Simulation summary

When RbLi6NbO6 [R-3m] is calculated with Boltzmann equation in the hybrid HSE06, the share of the lattice thermal conductivity that is tunnelling between modes at 300 K by the Boltzmann equation in HSE06 is 8.87 %, the ratio of the lattice thermal conductivity in HSE06 at 300 K in the best direction to that in the worst is 1.08, the lattice thermal conductivity in HSE06 at 300 K in the worst direction is 6.32 W/(m K), the mean width of the phonons, as a share of their frequency, in HSE06 at 300 K is 2.0 % and the mean lattice thermal conductivity at 300 K by the Boltzmann equation in HSE06 is 6.49 W/(m K).
We ran r²SCAN+rVV10 on the KDyCdTe3(010) surface [Cmcm] (remark: 4f levels left out) and found that its ionization potential is 3.6 eV.
We ran DFT (r2SCAN) on Cd3BeSe4 [I-42m] and found that its volume is 25 Å³/atom.
We ran r²SCAN+rVV10 on AuSn5As4 [I4/mmm] and found that its shear modulus is 34 GPa and its Young's modulus is 88 GPa.
When the (11-20) surface of Ba5Cr5O14 [P-3m1] is calculated with DFT (r2SCAN), the work function is 3.7 eV.
We ran r²SCAN+rVV10 on MgSb3O6 [R-3] and found that its contrast of the reflectance between polarisations at 633 nm is 1 points.
When Zn3GaAlO6 [R3m] is calculated with DFT (r2SCAN), the formation energy is -2.1 eV/atom.
We ran DFT (r2SCAN) on Yb3PbO [Pm-3m] and found that its density is 11.22 g/cm³, its energy above competing phases is -57 meV/atom, its cohesive energy is 4.06 eV/atom and its states at Fermi level is 0.29 per eV per atom.